Simulation summary

With r²SCAN, we obtain for ScHf<sub>2</sub>InN (P4/mmm) a density of 10.02 g/cc, an E<sub>compound</sub> − E<sub>competing</sub> phases of 106 meV atom⁻¹, an energy of cohesion of 5.75 eV per atom and an electronic density of states at the Fermi level N(E<sub>F</sub>) of 0.62 per eV per atom.
With r²SCAN, we obtain for Fe<sub>2</sub>Co<sub>2</sub>GaTe (P-6) a density of 7.39 g/cc, an energy of cohesion of 3.95 eV per atom and an electronic density of states at the Fermi level N(E<sub>F</sub>) of 0.297 per eV per atom.
With revTPSS, we obtain for WMoGa2B2 (Pmmn) a density of 10.62 g/cc and an electronic density of states at the Fermi level N(E<sub>F</sub>) of 0.21 per eV per atom.
Calculations on GaClF<sub>2</sub> (C2/m) with r2SCAN+rVV10 yield a density of 3.71 g/cc, an E<sub>compound</sub> − E<sub>competing</sub> phases of 46 meV atom⁻¹ and an energy of cohesion of 3.90 eV per atom.
With r2SCAN+U, we obtain for orthorhombic perovskite CaVO<sub>3</sub> a density of 4.28 g/cc and an E<sub>compound</sub> − E<sub>competing</sub> phases of -2 meV atom⁻¹. Measurements on it find a density of 4.291 g/cm³ (perovskite type, X-ray cell volume).
With r2SCAN+rVV10, we obtain for Mg<sub>3</sub>Zn<sub>11</sub>O<sub>14</sub> (P3) a density of 5.15 g/cc, an E<sub>compound</sub> − E<sub>competing</sub> phases of 27 meV atom⁻¹ and an energy of cohesion of 4.21 eV per atom.
With r²SCAN, we obtain for LiPd<sub>4</sub> (I4/m) a density of 9.95 g/cc, an E<sub>compound</sub> − E<sub>competing</sub> phases of 49 meV atom⁻¹, an energy of cohesion of 3.78 eV per atom and an electronic density of states at the Fermi level N(E<sub>F</sub>) of 0.76 per eV per atom.
Calculations on KNaMgSnSe<sub>4</sub> (P2/c) with r2SCAN+rVV10 yield a density of 4.39 g/cc, an E<sub>compound</sub> − E<sub>competing</sub> phases of 24 meV atom⁻¹ and an energy of cohesion of 3.38 eV per atom.
Calculations on Re2ZnAl (P4mm) with r²SCAN yield a density of 13.65 g/cc, an E<sub>compound</sub> − E<sub>competing</sub> phases of 104 meV atom⁻¹, an energy of cohesion of 5.18 eV per atom and an electronic density of states at the Fermi level N(E<sub>F</sub>) of 0.38 per eV per atom.
With r2SCAN+rVV10, we obtain for Mo₂TaAgS₆ (Cmcm) a density of 5.87 g/cc and an energy of cohesion of 5.14 eV per atom.
Calculations on NbReSi<sub>2</sub> (Pbam) with r²SCAN yield a density of 9.45 g/cc, an E<sub>compound</sub> − E<sub>competing</sub> phases of 110 meV atom⁻¹, an energy of cohesion of 6.26 eV per atom and an electronic density of states at the Fermi level N(E<sub>F</sub>) of 0.52 per eV per atom.
With r²SCAN, we obtain for BaSc<sub>2</sub>O<sub>4</sub> (C2/c) a density of 4.94 g/cc, an E<sub>compound</sub> − E<sub>competing</sub> phases of -1 meV atom⁻¹ and an energy of cohesion of 6.67 eV per atom.